Simulation summary

1. Ni₂BO₄ (space group Pnma): r2SCAN+U theoretical lowest direct bandgap 0.40 eV
2. ScAlCO (space group R3̄m): hybrid DFT (HSE06) theoretical lowest direct bandgap 2.43 eV